Crystal, Space group, Theory, Formation energy [eV per atom]
Mn2PdN, "Pmmn, #59", r2SCAN, -0.49
HoAu, "Pm-3m, #221", r2SCAN, -0.96